Relaxed structures from a DFT study of interstitial O in amorphous In-Ga-Zn oxide (In:Ga:Zn = 4:2:3)

They can include metastable forms and reference structures, such as a clean host or a free molecule. Learned potentials proposed many of the starting structures, and made any amorphous part.

A periodic cell (Ga16In32O97Zn24, charge -1, net moment 1 μB), relaxed in r2SCAN:
169
Lattice="13.0345 0 0 0 13.0345 0 0 0 13.0345" pbc="T T T"
Zn 8.898 0.094 0.009
In 12.463 6.332 0.309
O 0.42 1.134 0.446
In 8.225 4.184 0.389
O 12.829 4.155 0.38
O 10.762 7.779 0.387
O 5.832 0.257 0.736
O 7.688 8.506 0.782
In 3.258 5.565 0.931
O 8.205 11.526 0.912
O 6.314 3.351 0.994
Zn 9.107 7.039 0.987
Zn 1.745 8.598 1.311
O 4.8 9.995 1.441
O 8.405 1.355 1.523
In 11.955 12.849 1.539
O 3.21 0.906 1.633
Ga 6.625 1.624 1.625
Zn 11.48 9.177 1.584
O 12.37 10.833 1.721
In 6.195 11.477 1.709
O 0.009 7.848 1.796
Ga 1.467 1.208 1.936
O 11.456 2.165 1.942
O 8.66 5.416 2.073
O 2.988 7.279 2.138
O 11.851 5.376 2.182
O 2.062 10.261 2.173
O 3.494 4.258 2.484
Zn 12.678 3.658 2.56
Zn 5.304 3.877 2.608
Zn 7.849 8.961 2.682
Zn 9.215 11.324 2.687
O 9.87 9.407 2.765
In 9.762 1.742 3.034
O 0.574 12.918 2.988
O 1.149 2.555 3.134
Ga 0.707 11.008 3.147
O 10.432 12.737 3.139
Zn 3.689 10.378 3.193
Zn 4.178 0.703 3.338
O 5.766 1.895 3.257
O 7.416 10.762 3.328
O 4.935 11.948 3.435
In 0.001 6.778 3.601
Ga 7.802 5.632 3.664
O 7.41 7.479 3.759
Ga 3.253 7.561 3.918
O 6.254 4.72 4.061
O 8.528 2.978 4.286
In 2.509 3.95 4.261
O 0.625 4.941 4.265
O 4.356 8.928 4.452
O 12.655 10.157 4.474
Zn 1.008 1.187 4.716
O 1.509 7.818 4.701
In 10.745 9.32 4.673
O 2.176 11.007 4.687
Zn 6.165 11.139 4.748
O 11.448 7.349 4.798
O 3.022 0.906 4.859
O 10.931 1.866 4.854
O 3.415 6.007 4.927
In 6.501 2.611 5.105
In 11.149 12.813 5.293
O 4.241 3.345 5.437
O 8.553 5.744 5.358
O 9.911 11.107 5.365
Ga 9.944 3.293 5.462
O 11.093 4.716 5.569
Ga 7.582 7.858 5.564
Zn 3.307 12.171 5.652
In 1.207 9.581 5.809
O 0.051 0.022 5.904
O 1.407 2.896 5.895
In 5.136 5.308 5.912
Ga 10.246 6.417 5.866
O 7.007 9.666 5.944
O 9.351 8.295 6.078
O 6.94 0.872 6.234
In -0.001 4.378 6.28
O 4.997 11.389 6.328
Zn 2.433 6.766 6.534
O 6.107 7.164 6.465
In 4.981 9.106 6.54
In 3.16 2.047 6.795
O 6.514 3.874 6.802
In 8.611 10.665 6.88
O 2.894 8.667 7.002
O 10.293 0.126 7.227
O 9.271 3.217 7.191
Zn 8.101 5.061 7.247
O 1.012 5.819 7.427
O 0.406 10.434 7.541
O 2.918 13.005 7.472
In 8.506 1.153 7.646
O 3.92 5.713 7.662
O 9.73 6.189 7.67
In 0.976 12.403 7.663
In 5.626 12.87 7.687
O 4.864 1.857 8.122
O 12.242 3.819 8.224
O 7.77 12.145 8.205
Ga 9.909 7.926 8.413
O 11.761 7.901 8.399
O 9.314 9.709 8.532
Ga 6.099 3.324 8.607
Ga 10.487 3.6 8.603
Zn 2.523 4.759 8.624
O 2.294 2.812 8.669
O 5.132 9.278 8.72
Ga 11.21 0.375 8.818
O 13.005 0.648 8.945
O 7.018 5.129 8.889
Zn 12.82 9.426 9.03
In 3.038 8.894 9.098
O 7.312 2.009 9.2
Zn 0.427 2.588 9.176
O 10.226 1.841 9.323
In 5.175 6.157 9.318
In 12.977 6.415 9.295
O 1.187 8.13 9.728
O 5.186 12.424 9.677
Zn 3.741 2.091 9.845
O 4.787 4.042 9.85
O 2.38 10.774 9.816
O 10.742 12.054 9.917
O 9.658 4.302 10.024
In 8.805 11.293 9.988
O 1.383 5.139 10.126
O 3.671 7.219 10.203
O 9.432 7.53 10.167
Ga 6.081 9.127 10.284
Ga 3.524 12.068 10.363
In 8.296 5.801 10.461
O 6.598 7.299 10.471
Zn 6.416 0.561 10.65
In 8.759 2.444 10.788
O 2.713 0.673 10.9
O 12.323 9.796 10.878
O 7.32 10.28 10.955
O 8.227 0.308 11.209
O 0.085 2.504 11.156
O 12.142 6.64 11.285
Zn 2.11 7.267 11.323
O 5.09 1.766 11.431
In 10.877 8.355 11.371
Zn 1.153 10.321 11.446
Zn 0.849 0.679 11.512
O 7.311 3.852 11.509
Ga 11.479 11.518 11.558
O 9.972 10.334 11.832
O 0.22 11.968 11.8
In 1.327 4.114 11.897
O 5.16 8.964 11.905
In 5.251 3.828 11.997
O 3.868 11.657 12.17
O 8.175 6.141 12.547
O 2.298 9.101 12.483
O 9.73 2.953 12.598
O 3.204 3.721 12.642
In 6.324 7.356 12.651
Zn 8.252 10.028 12.702
O 10.867 0.035 12.77
In 3.969 0.648 12.797
O 1.585 6.168 12.826
In 11.696 2.385 12.861
Ga 3.946 9.947 12.868
O 5.11 5.759 13.014

A periodic cell (Ga16In32O97Zn24, charge -1, net moment 1 μB), relaxed in HSE06:
169
Lattice="13.0345 0 0 0 13.0345 0 0 0 13.0345" pbc="T T T"
Zn 8.889 0.087 0.007
In 12.495 6.348 0.308
In 8.226 4.171 0.383
O 12.848 4.206 0.395
O 10.783 7.765 0.39
O 0.385 1.142 0.462
O 5.821 0.265 0.78
O 7.698 8.485 0.758
In 3.272 5.568 0.934
O 8.177 11.515 0.902
O 6.319 3.355 1.004
Zn 9.115 7.019 0.959
Zn 1.765 8.589 1.334
O 4.804 10.011 1.439
O 8.402 1.362 1.527
In 11.946 12.84 1.533
O 3.191 0.907 1.615
Ga 6.627 1.635 1.64
Zn 11.488 9.165 1.595
O 12.362 10.831 1.736
In 6.188 11.483 1.722
O 0.023 7.816 1.816
Ga 1.453 1.204 1.934
O 11.439 2.185 1.945
O 8.649 5.401 2.06
O 11.81 5.353 2.169
O 3.01 7.272 2.154
O 2.052 10.248 2.202
O 3.487 4.276 2.495
Zn 12.662 3.637 2.622
Zn 5.293 3.871 2.62
Zn 7.85 8.963 2.657
Zn 9.205 11.331 2.667
O 9.869 9.421 2.758
In 9.755 1.749 3.028
O 0.565 12.911 2.97
O 1.163 2.547 3.139
O 10.418 12.75 3.137
Zn 3.684 10.384 3.2
Ga 0.696 11.007 3.153
Zn 4.172 0.707 3.324
O 5.768 1.901 3.271
O 7.412 10.762 3.322
O 4.93 11.951 3.439
Ga 7.789 5.631 3.646
In 0.016 6.795 3.635
O 7.389 7.472 3.722
Ga 3.262 7.557 3.932
O 6.25 4.719 4.066
O 8.523 2.967 4.287
In 2.501 3.958 4.265
O 0.608 4.944 4.26
O 4.346 8.934 4.467
O 12.672 10.115 4.469
Zn 1.021 1.189 4.713
O 1.523 7.817 4.724
In 10.749 9.336 4.652
O 2.169 11.023 4.706
Zn 6.152 11.137 4.747
O 10.915 1.89 4.839
O 11.444 7.36 4.783
O 3.028 0.913 4.857
O 3.412 6.005 4.939
In 6.508 2.621 5.11
O 8.557 5.731 5.329
In 11.113 12.852 5.292
O 4.228 3.353 5.44
O 9.942 11.114 5.396
Ga 9.934 3.315 5.458
Ga 7.556 7.869 5.517
O 11.087 4.734 5.586
Zn 3.311 12.183 5.664
Ga 10.225 6.444 5.838
In 1.224 9.588 5.809
O 0.017 0.028 5.866
O 1.411 2.919 5.892
In 5.126 5.303 5.915
O 6.987 9.669 5.937
O 9.321 8.319 5.974
O 6.947 0.893 6.246
In 13.025 4.38 6.29
O 5.001 11.403 6.345
O 6.099 7.164 6.426
Zn 2.435 6.762 6.547
In 4.98 9.103 6.545
In 3.156 2.049 6.79
O 6.502 3.88 6.8
In 8.613 10.617 6.856
O 2.905 8.665 7.012
O 10.295 0.171 7.225
O 9.267 3.22 7.185
Zn 8.092 5.074 7.237
O 1.002 5.815 7.435
O 0.439 10.444 7.54
O 2.864 13.024 7.457
In 8.505 1.154 7.647
O 9.693 6.251 7.635
In 0.932 12.431 7.615
O 3.927 5.703 7.674
In 5.655 12.875 7.683
O 4.863 1.848 8.109
O 12.228 3.757 8.191
O 7.798 12.118 8.177
O 11.775 7.892 8.439
Ga 9.93 7.906 8.466
O 9.311 9.671 8.507
Ga 6.098 3.315 8.6
Ga 10.484 3.57 8.597
Zn 2.508 4.744 8.613
O 2.298 2.799 8.663
O 5.143 9.263 8.715
Ga 11.193 0.374 8.828
O 12.983 0.639 8.93
O 7.015 5.129 8.889
Zn 12.837 9.434 9.027
In 3.058 8.891 9.095
O 7.315 2.007 9.189
Zn 0.427 2.583 9.193
O 10.209 1.833 9.335
In 5.169 6.129 9.334
In 13.021 6.447 9.327
O 1.214 8.146 9.741
O 5.187 12.448 9.658
Zn 3.74 2.07 9.839
O 4.805 4.029 9.858
O 2.428 10.744 9.855
O 10.72 12.045 9.914
O 9.647 4.297 9.999
In 8.811 11.25 9.953
O 1.351 5.096 10.111
O 3.683 7.219 10.195
O 9.452 7.506 10.204
Ga 6.083 9.102 10.28
Ga 3.543 12.066 10.369
In 8.295 5.786 10.457
O 6.596 7.279 10.471
Zn 6.415 0.582 10.644
In 8.762 2.443 10.793
O 2.719 0.653 10.921
O 12.323 9.798 10.876
O 7.326 10.265 10.921
O 8.217 0.341 11.221
O 0.098 2.512 11.182
O 12.174 6.662 11.3
Zn 2.158 7.328 11.36
In 10.899 8.352 11.385
Zn 1.156 10.332 11.442
Zn 0.845 0.681 11.534
O 5.077 1.765 11.451
O 7.309 3.826 11.52
Ga 11.464 11.515 11.56
O 9.969 10.307 11.81
O 0.205 11.969 11.796
In 1.331 4.136 11.907
O 5.18 8.95 11.911
In 5.25 3.82 12.005
O 3.921 11.656 12.167
O 8.171 6.113 12.534
O 2.314 9.121 12.506
O 9.752 2.971 12.589
O 3.205 3.755 12.638
In 6.336 7.335 12.643
Zn 8.244 10.027 12.682
In 3.982 0.628 12.805
O 1.616 6.19 12.826
O 10.849 13.007 12.79
In 11.72 2.455 12.888
Ga 3.973 9.947 12.862
O 5.116 5.757 13.013
